Computed values

GaAlAs2 (P-4m2) with C on 6.25% of the Al sites (6.8×10²⁰ cm⁻³), ordered alloy, periodic array of neutral dopants, at the undoped r2SCAN lattice, no spin-orbit coupling by LAK on r2SCAN geometries (remark: not checked against measurements) -> energy of the conduction valley at Γ relative to the band edge (undoped host) 0.143 eV, change on doping in the energy of the conduction valley at Γ relative to the band edge 0.150 eV, energy of the conduction valley at 0.94 of the way from Γ to M relative to the band edge (undoped host) 0.248 eV, change on doping in the energy of the conduction valley at 0.94 of the way from Γ to M relative to the band edge 0.050 eV
amorphous Ga-Zn mixed oxide with a molar Ga-to-Zn ratio of 1:2, O atom (bonded to 2 Ga and 1 Zn at 1.87 to 2.04 Å), defect-free, quenched sample 3 by DFT (r2SCAN) (remark: such values missed their lab check; a learned potential made the glass) -> quadrupole coupling C_Q of ¹⁷O 4.58 MHz, field-gradient asymmetry η 0.39
amorphous In-Zn oxide (In:Zn = 5:1), In atom (bonded to 5 O; 3.22 Å from the defect) at interstitial H (charge +1; as a hydroxyl; nearest metals In at 2.7 Å, Zn at 2.7 Å, In at 2.8 Å, In at 2.9 Å and In at 3.2 Å) by HSE06 on r2SCAN geometries (remark: such values missed their lab check, which had only other elements; a learned potential made the glass; includes a lasting rearrangement of the glass) -> quadrupole coupling C_Q of ¹¹⁵In 142 MHz
NH2-terminated α-cristobalite SiO2(101) at 4.9 NH2 nm⁻², etch step (*O)2Si(OH)2 + H2O(g) → (*O)Si(OH)3 + *OH (H2O breaking the Si-O back bond; once the site has reacted with 1 H2O), 1.63 nm² cell by r2SCAN+rVV10 (remark: the surface is metastable, as it has a lower form; charges from the smooth valence density) -> Bader charge of the reacting Si atom at the transition state 3.23 e, Bader charge of the reacting H atom at the transition state 0.67 e
MgO, gallium-nitrogen pair (GaMg–NO), charge +1, spin 1/2, about C2v symmetry, nucleus: O with 6 Mg at 2.08 to 2.12 Å, 3.01 Å from the atom with the most spin, mean of 2 alike by hybrid DFT (HSE06) -> principal ¹⁷O hyperfine value (smallest in size) 1.20 MHz, principal ¹⁷O hyperfine value (middle in size) 1.52 MHz, principal ¹⁷O hyperfine value (largest in size) 1.61 MHz, core-polarization part of the isotropic ¹⁷O hyperfine coupling -0.15 MHz
S at an O vacancy near the interface of SiO2 with the polar faces of 4H-SiC, 0.7 Å into the amorphous SiO2 from interface 2, the C face, (000-1), of 4H-SiC against SiO2 by hybrid DFT (HSE06) (remark: one site in one model; this method missed its lab check) -> isotropic C-13 hyperfine coupling of the atom with the most spin (charge state -1) 209.2 MHz
reaction Ni(Cp)* + H* → Ni* + CpH* on Al-terminated Ni2Al3(10-11) by r2SCAN+rVV10//rev-vdW-DF2 (remark: the same calculation in rev-vdW-DF2 missed its lab check; the saddle is only one stage's, and another may be higher; DFT didn't follow the whole path) -> activation barrier from the separately adsorbed reactants 2.76 eV
MFM capacitor at 0 V (ferroelectric: tetragonal P4mm KNbO3 (001), both electrodes: Au (001)), 16 cation planes thick, ending in NbO2 below and KO above, fcc Au strained to fit the film, abrupt single-domain model, polarized toward the top interface by r2SCAN+rVV10 (remark: not checked against measurements) -> out-of-plane strain in the film's middle (relative to the bulk at the same in-plane lattice) 0.8 %, mean out-of-plane polar cation-anion offset in the bulk 0.14 Å
Si–N bond cleavage by H3PO4 together with H3O⁺ in the silicon nitride cluster model Si(NHSiH3)(NH2)2-NHSiH3 in aqueous solution, 3 further explicit waters, etchant at 1 mol/L, its parts already together, associative path by B3LYP-D4/C-PCM (remark: this method missed its lab check; probably overstates the barrier, as another protonated group would leave first; ωB97M-V's Si-N barriers are far below those from measured etch rates) -> Gibbs energy rise at 25 °C (between the two points that set ωB97M-V's barrier) 27.8 kJ/mol
MFM capacitor at V = 0 (film: Pca21 HfO2 (001), both electrodes: TiN (111) with Ti termination), 8 cation planes thick, rock-salt TiN strained to fit the film, abrupt single-domain model, polarization counted from cubic fluorite, with 1/2 O removed for each outermost cation at its top interface, polarized toward the top interface by TASK on r2SCAN+rVV10 geometries (remark: not checked against measurements) -> out-of-plane electric field in the film (negative if it opposes the polarization) -5.6 MV/cm
Ru(0001) with a quarter monolayer of atomic oxygen adsorbed at hcp hollows in a (2×2) arrangement, O atom (bonded to C and Hf; one of 2 alike) of intact adsorbed Hf(OtBu)4, coverage 0.57 per nm² by r2SCAN ΔSCF on r2SCAN+rVV10 geometries (remark: not checked against measurements; a bond of the surface opens) -> core-level O 1s binding-energy shift (relative to O bonded to C and Hf in gaseous Hf(OtBu)4, after adding the adsorbate-free surface's work function) -0.54 eV, initial-state part of the O 1s shift (relative to O bonded to C and Hf in gaseous Hf(OtBu)4, after adding the adsorbate-free surface's work function) 1.08 eV, final-state (screening) part of the O 1s shift (relative to O bonded to C and Hf in gaseous Hf(OtBu)4, after adding the adsorbate-free surface's work function) -1.62 eV
H2O2-induced Si–C bond oxidation in aqueous medium for a cluster mimicking low-k SiOC:H (Si(OSiH3)2(OH)-CH3), 3 further explicit waters, etchant at 1 mol/L, multistep oxidation by PBE0-D3(BJ)/SMD//B3LYP-D4 (remark: this method missed its lab check) -> Gibbs energy of the reactant complex relative to the separated reactants (25 °C) 22.6 kJ/mol, Gibbs energy of the intermediate relative to the separated reactants (adduct, 25 °C) 107.0 kJ/mol, Gibbs energy of the second transition state relative to the separated reactants (C-O forms, Si-C breaks, O-O breaks and H transfer, 25 °C) 162.3 kJ/mol, Gibbs energy of the product complex relative to the separated reactants (25 °C) -302.9 kJ/mol
α-AlF3(01-12) at its sixfold site, reaction AlCl* + F* + HCl(g) → AlCl2* + HF(g) at a top Al atom (originally bonded to 6 F), 1.92 nm² cell by HSE06-D3(BJ)//r2SCAN+rVV10 (remark: not checked against measurements; a state may be metastable) -> reaction energy of the ligand's uptake 0.81 eV
rutile TiO2 (P42/mnm), Mg on Ti's site next to interstitial H, charge -1, atom: O with 2 Ti at 1.85 to 1.89 Å and 1 Mg at 2.05 Å, 2.1 Å from the defect by HSE06 ΔSCF on r2SCAN geometries (remark: such values missed their lab check) -> core-level O 1s binding-energy shift (relative to the perfect crystal) -0.25 eV
single Au adatom on monolayer h-BN under 1.5% of biaxial tension by r2SCAN+rVV10 (remark: this method missed its lab check on metal adatoms) -> adsorption energy from the free atom (negative if bound) -0.567 eV
fcc Al Σ9 (221)/[1-10] symmetric tilt GB with Pb substituted for Al, one Pb atom per 0.48 nm² of boundary, pulled along its normal at 0 K with the lateral lattice held, 80-site bicrystal 5.6 Å across at its narrowest with boundaries 14 Å apart, strain counted from the clean bicrystal's length, tension positive by DFT (PBEsol) (remark: not fully relaxed; a rearranged structure's, as it has already given way in part) -> normal stress (at 20.25% strain) 6.0 GPa, normal stress (at 21% strain) 5.8 GPa, normal stress (at 24% strain) 6.0 GPa, normal stress (at 27% strain) 5.3 GPa
reaction SiH3CH3* → CH3* + SiH3* on Si-terminated MnP-type RhSi(011) (axes b < a < c) precovered with 4.4 CH2CHCH2 per nm², 1.58 nm² cell by optB88-vdW//rev-vdW-DF2 (remark: the same calculation in rev-vdW-DF2 missed its lab check on clean surfaces' barriers; the layer rearranges into a higher form than its reference, and a lower one may exist; the barrier may be too high, as the path starts above the reactants' lowest state) -> reverse activation barrier from the separately adsorbed products 4.61 eV
perovskite BaZrO3 with 1 Mg for Zr and 2 Ta for Zr in 8 formula units, lowest arrangement found, stress-free, space group P4/m, pseudocubic axes a ≤ b ≤ c by DFT (PBEsol) (remark: the same calculation in PBEsol on the r2SCAN+rVV10 structure missed its lab check) -> optical permittivity along a 4.90, optical permittivity along b 4.89, optical permittivity along c 4.89
MoSi2 (P6222), C40 structure, in tension along [2-1-10], other stresses relaxed by DFT (r2SCAN) (remark: treated as a metal, though r2SCAN gives it a small gap) -> lowest phonon frequency (over a small supercell's wavevectors without the translations, negative if imaginary, at 15% tensile strain) 0.35 THz
GaN, indium-manganese pair (InGa–MnGa), charge +1, spin 3/2, about C1 symmetry, nucleus: Mn with 4 N at 1.86 to 1.93 Å, part of the defect and with the most spin by hybrid DFT (HSE06) (remark: not checked against measurements) -> quadrupole coupling eQVzz/h of ⁵⁵Mn -57.9 MHz, field-gradient asymmetry η 0.77
F-terminated α-Al2O3(0001) (15.3 F/nm²), ligand transfer F* + SiFCl3 → Cl* + SiF2Cl2, which hands Cl to a top Al atom (originally bonded to 3 O and 3 F), 1.37 nm² cell by HSE06-D3(BJ)//r2SCAN+rVV10 (remark: not checked against measurements; a surface atom is also pulled from its site; the product has a lower form) -> reaction energy (from the separated reactants to the separated products) 2.67 eV, desorption energy of the gaseous product 0.86 eV
4H-SiC (P63mc), Mo on Si's site, 4H polytype, charge 0, spin 1, on the quasi-cubic site of Si, about C3v symmetry, nucleus: Si with 4 C at 1.87 to 1.90 Å, 3.04 Å from the atom with the most spin, mean of 3 alike by r2SCAN on HSE06 geometries -> net spin on the atom (in its Voronoi cell) 0.018 electrons
bare Cu(111), C atom (bonded to N and 3 C) of intact adsorbed tBuNHNH2, coverage 1.14 per nm² by r2SCAN ΔSCF on r2SCAN+rVV10 geometries (remark: not checked against measurements) -> initial-state part of the C 1s shift (relative to C bonded to N and 3 C in gaseous tBuNHNH2, after adding the adsorbate-free surface's work function) 2.34 eV
β-Si3N4(0001) with 6.0 NH2/nm² and 6.0 NH/nm², band of the bend of NH bonded to two Si (the highest in wavenumber of 3 such; one mode per cell) at the reacting site after the step N-H* + B2H6 → N-B2H5* + H2, 1.5 nm² cell by r2SCAN+rVV10 (remark: the product may have lower forms) -> share of the named motion in the band 77 %
rhombohedral LaAlO3 (R-3c), vanadium (V, which isn't a vacancy) on Al's site, with the pure elements as reservoirs by hybrid DFT (HSE06) (remark: a hybrid suits this metal reservoir poorly; not checked against measurements) -> formation energy with Fermi level in mid gap 1.09 eV, most stable charge with Fermi level in mid gap 0.00 e, formation energy with Fermi level at valence band top (charge +2) -3.27 eV, formation energy with Fermi level at valence band top (charge +1) -1.64 eV, formation energy with Fermi level at valence band top (charge 0) 1.09 eV, formation energy with Fermi level at valence band top (charge -1) 5.38 eV
the reaction CH2C(CH)NCCHN* → CH2C(C)NCCHN* + H* on Co/Si-terminated CoSi2(110) by rev-vdW-DF2 (remark: not checked against measurements) -> reaction energy (each species adsorbed separately) 0.96 eV
adsorbed Al(CH3)Cl → adsorbed Al(CH3) + adsorbed Cl on θ-CuAl2(101) with Al/Cu termination by r2SCAN+rVV10//rev-vdW-DF2 (remark: this method puts whole depositions too far uphill) -> reaction energy (each species adsorbed separately) -0.14 eV
substitutional Mg at a site 2.5 Å below the Mo(111) surface by rev-vdW-DF2 (remark: this method missed its lab check on pure metals) -> substitution energy (Mg taken from solid Mg, Mo returned to solid Mo) 1.28 eV, segregation energy (from the like site 5.2 Å deep, negative if this site is favored) 0.00 eV
InGaZnO4 (P2/m), Os on Ga's site, Ga and Zn ordered in rows, charge 0, spin 3/2, about Cs symmetry, nucleus: O with 2 Ga at 1.87 to 2.14 Å and 2 Zn at 1.98 Å, 3.63 Å from the atom with the most spin by DD-PBE0 on HSE06 geometries -> isotropic ¹⁷O hyperfine coupling a -6.63 MHz, axial ¹⁷O hyperfine coupling b (A∥ = a + 2b) -0.83 MHz, quadrupole coupling eQVzz/h of ¹⁷O -2.47 MHz, net spin on the atom (in its Voronoi cell) 0.017 electrons
tin-doped 2H-WSe2 (P63/mmc) at a doping level of 6.7×10²⁰ atoms/cm³ (4.17% W-site substitution), bulk layered crystal, periodic array of neutral dopants, at the undoped r2SCAN+rVV10 lattice, a competing form, site symmetry mm2 by r2SCAN+rVV10 (remark: not checked against measurements) -> energy relative to the preferred form with site symmetry -6m2 -0.020 eV, mean nearest-neighbor distance of Sn 2.660 Å, shortest nearest-neighbor distance of Sn 2.642 Å, longest nearest-neighbor distance of Sn 2.697 Å, displacement of Sn from the lattice site 0.06 Å, magnetic moment per dopant 1.99 μB
gaseous GeS, name: germanium monosulfide by binary-encounter-Bethe (BEB) theory on G0W0 levels//ωB97X-D3(BJ) (remark: not checked against measurements) -> total electron-impact ionization cross section at 100 eV 7.08 Å², total electron-impact ionization cross section at 200 eV 5.08 Å², total electron-impact ionization cross section at 500 eV 2.76 Å², total electron-impact ionization cross section at 1000 eV 1.62 Å²
zircon (O4SiZr), interstitial palladium (Pd_i) by hybrid DFT (HSE06) (remark: a further charge may be stable; a lower state may be missing; this method missed its lab check) -> highest stable charge 4 e